Calculated properties

With r2SCAN, against HSE06's band edges, we obtain for interstitial C (Cᵢ) in PdSe in P4₂/mbc, No. 135 a defect's donor level, below the conduction-band bottom of 0.14 eV and a defect's deepest level, from the nearer band edge of 0.14 eV.
With r2SCAN, against HSE06's band edges, we obtain for Mn on Ge's site in Ge3N4 in P31c a defect's donor level, below the conduction-band bottom of 2.43 eV, a defect's acceptor level, above the valence-band top of 2.23 eV and a defect's deepest level, from the nearer band edge of 1.57 eV.
With r2SCAN, against HSE06's band edges, we obtain for a Cr substitutional on Ga (CrGa) in ordered In₀.₂₅Ga₀.₇₅N in Cm, No. 8 a defect's donor level, below the conduction-band bottom of 0.18 eV and a defect's deepest level, from the nearer band edge of 0.25 eV.
With r2SCAN, against HSE06's band edges, we obtain for interstitial Mg in LaBiO3 in R3c a defect's donor level, below the conduction-band bottom of 1.78 eV, a defect's acceptor level, above the valence-band top of 2.86 eV and a defect's deepest level, from the nearer band edge of 1.78 eV.
Calculations on V on Ge's site in Mg2SnGeP4 in I-4 with r2SCAN, against HSE06's band edges yield a defect's donor level, below the conduction-band bottom of 1.73 eV, a defect's acceptor level, above the valence-band top of 1.16 eV, a defect's deepest level, from the nearer band edge of 1.11 eV, a peak of the defect's emission of 1.01 eV and a defect's classical barrier to capture of 1.64 eV.
With r2SCAN, against HSE06's band edges, we obtain for interstitial Na in Sc2O3 in R-3c a defect's donor level, below the conduction-band bottom of 0.86 eV and a defect's deepest level, from the nearer band edge of 0.86 eV.
With r2SCAN, against HSE06's band edges, we obtain for a Fe substitutional on Ti (FeTi) in pre-perovskite PbTiO₃ in I4/m, No. 87 a defect's donor level, below the conduction-band bottom of 2.50 eV and a defect's acceptor level, above the valence-band top of 1.15 eV.
With r2SCAN, against HSE06's band edges, we obtain for interstitial H (Hᵢ) in monoclinic HfO₂ in P2₁/c, No. 14 a defect's donor level, below the conduction-band bottom of 1.80 eV, a defect's deepest level, from the nearer band edge of 1.80 eV, a defect's acceptor level, above the valence-band top of 3.89 eV and a formation energy of interstitial H⁺ at the valence-band top, from H2 gas of -1.74 eV.
With r2SCAN, against HSE06's band edges, we obtain for Pt on Al's site in BaAlBO4 in Cm a defect's donor level, below the conduction-band bottom of 4.57 eV, a defect's acceptor level, above the valence-band top of 3.65 eV and a defect's deepest level, from the nearer band edge of 2.41 eV.
With r2SCAN+rVV10, against HSE06's band edges, we obtain for Sn on As's site in realgar (As4S4) in P21/c a defect's donor level, below the conduction-band bottom of 1.91 eV, a defect's acceptor level, above the valence-band top of 1.10 eV, a defect's deepest level, from the nearer band edge of 1.10 eV, a peak of the defect's emission of 0.98 eV and a defect's classical barrier to capture of 1.35 eV.
With r2SCAN, against HSE06's band edges, we obtain for interstitial H (Hᵢ) in Sr₁₂Al₁₄O₃₃ in I-4, No. 82 a defect's donor level, below the conduction-band bottom of 0.26 eV, a defect's deepest level, from the nearer band edge of 0.26 eV, a defect's acceptor level, above the valence-band top of 2.57 eV and a formation energy of interstitial H⁺ at the valence-band top, from H2 gas of -2.52 eV.
Calculations on interstitial Au (Auᵢ) in ordered MgTe₀.₅Se₀.₅ in R3m, No. 160 with r2SCAN+rVV10, against HSE06's band edges yield a defect's donor level, below the conduction-band bottom of 1.20 eV and a defect's deepest level, from the nearer band edge of 1.20 eV.
With r2SCAN+rVV10, against HSE06's band edges, we obtain for an Ir substitutional on Si (IrSi) in SiTeS in P2₁/c, No. 14 a defect's donor level, below the conduction-band bottom of 2.14 eV, a defect's acceptor level, above the valence-band top of 1.12 eV and a defect's deepest level, from the nearer band edge of 1.12 eV.
With r2SCAN, against HSE06's band edges, we obtain for Mo on Mg's site in beta-MgMoO4 in C2/m a defect's donor level, below the conduction-band bottom of 1.00 eV, a defect's acceptor level, above the valence-band top of 4.76 eV and a defect's deepest level, from the nearer band edge of 2.22 eV.
With r2SCAN, against HSE06's band edges, we obtain for interstitial Au (Auᵢ) in Al₄GeO₈ in C2/m, No. 12 a defect's donor level, below the conduction-band bottom of 1.15 eV, a defect's deepest level, from the nearer band edge of 1.40 eV and a defect's acceptor level, above the valence-band top of 4.80 eV.
With r2SCAN, against HSE06's band edges, we obtain for interstitial Mn (Mnᵢ) in Ir₃Si₅ in P2₁/c, No. 14 a defect's donor level, below the conduction-band bottom of 0.48 eV, a defect's acceptor level, above the valence-band top of 1.02 eV and a defect's deepest level, from the nearer band edge of 0.70 eV.
Calculations on a Sn substitutional on As (SnAs) in MgAs₂ in I4₁22, No. 98 with r2SCAN, against HSE06's band edges yield a defect's donor level, below the conduction-band bottom of 1.10 eV, a defect's acceptor level, above the valence-band top of 0.75 eV, a defect's deepest level, from the nearer band edge of 0.74 eV, a peak of the defect's emission of 0.54 eV and a defect's classical barrier to capture of 0.34 eV.
With r2SCAN, against HSE06's band edges, we obtain for interstitial Co (Coᵢ) in Sr₄HfO₆ in R-3c, No. 167 a defect's donor level, below the conduction-band bottom of 2.36 eV, a defect's acceptor level, above the valence-band top of 5.12 eV and a defect's deepest level, from the nearer band edge of 2.62 eV.
With r2SCAN+rVV10, against HSE06's band edges, we obtain for interstitial K (Kᵢ) in SiSeS in P2₁/c, No. 14 a defect's donor level, below the conduction-band bottom of 0.78 eV, a defect's acceptor level, above the valence-band top of 2.92 eV and a defect's deepest level, from the nearer band edge of 0.78 eV.
With r2SCAN, against HSE06's band edges, we obtain for interstitial Se in La3Al5O12 in Ia-3d a defect's donor level, below the conduction-band bottom of 2.80 eV, a defect's acceptor level, above the valence-band top of 3.89 eV and a defect's deepest level, from the nearer band edge of 2.40 eV.
With a hydrogen-like model (on r2SCAN+rVV10's band mass), we obtain for interstitial Cu (Cuᵢ) in ordered Sn₀.₇₅Ge₀.₂₅Te in R3m, No. 160 (remark: a hydrogen-like estimate) a defect's donor level, below the conduction-band bottom of 0.00 eV and a defect's deepest level, from the nearer band edge of 0.00 eV.
Calculations on Au on Mg's site in MgO in Fm-3m with r2SCAN, against HSE06's band edges yield a defect's donor level, below the conduction-band bottom of 3.93 eV, a defect's acceptor level, above the valence-band top of 3.58 eV and a defect's deepest level, from the nearer band edge of 2.96 eV.
Calculations on Fe on Sn's site in Bi12SnO20 in I23 with r2SCAN, against HSE06's band edges yield a defect's donor level, below the conduction-band bottom of 2.22 eV, a defect's acceptor level, above the valence-band top of 1.30 eV and a defect's deepest level, from the nearer band edge of 1.30 eV.
Calculations on Br on S's site in Zn3TeS2 in Cc with r2SCAN, against HSE06's band edges yield a defect's donor level, below the conduction-band bottom of 0.15 eV, a defect's acceptor level, above the valence-band top of 2.43 eV and a defect's deepest level, from the nearer band edge of 0.15 eV.
With a hydrogen-like model (on r2SCAN+rVV10's band mass), we obtain for interstitial Ag (Agᵢ) in Bi₃SbTe₆ in R-3m, No. 166 (remark: a hydrogen-like estimate) a defect's donor level, below the conduction-band bottom of 0.00 eV and a defect's deepest level, from the nearer band edge of 0.00 eV.
With r2SCAN, against HSE06's band edges, we obtain for interstitial Mg (Mgᵢ) in CuInSnSe₄ in I-4, No. 82 a defect's donor level, below the conduction-band bottom of 0.19 eV and a defect's deepest level, from the nearer band edge of 0.19 eV.
Calculations on interstitial Na (Naᵢ) in Sb₃AsTe₆ in P2₁/m, No. 11 with a hydrogen-like model (on r2SCAN+rVV10's band mass) (remark: a hydrogen-like estimate) yield a defect's donor level, below the conduction-band bottom of 0.00 eV and a defect's deepest level, from the nearer band edge of 0.00 eV.
With r2SCAN+rVV10, against HSE06's band edges, we obtain for Sb on the Sc site (SbSc) in ScSbS₃ in Pnma, No. 62 a defect's donor level, below the conduction-band bottom of 1.45 eV and a defect's deepest level, from the nearer band edge of 0.67 eV.
With r2SCAN+rVV10, against HSE06's band edges, we obtain for interstitial K (Kᵢ) in Bi₂OS₂ in P4/nmm, No. 129 a defect's donor level, below the conduction-band bottom of 0.20 eV and a defect's deepest level, from the nearer band edge of 0.20 eV.
With r2SCAN+rVV10, against HSE06's band edges, we obtain for interstitial Cd (Cdᵢ) in ordered GaSb₀.₇₅As₀.₂₅ in P-43m, No. 215 a defect's donor level, below the conduction-band bottom of 0.06 eV and a defect's deepest level, from the nearer band edge of 0.11 eV.
Calculations on a B substitutional on Si (BSi) in BaSiN₂ in Cmce, No. 64 with r2SCAN, against HSE06's band edges yield a defect's donor level, below the conduction-band bottom of 3.61 eV, a defect's deepest level, from the nearer band edge of 0.85 eV and a dopant acceptor level above the valence-band top of 0.85 eV.
With r2SCAN, against HSE06's band edges, we obtain for interstitial C (Cᵢ) in La₃InO₆ in Cmc2₁, No. 36 a defect's donor level, below the conduction-band bottom of 0.92 eV, a defect's acceptor level, above the valence-band top of 3.55 eV and a defect's deepest level, from the nearer band edge of 2.00 eV.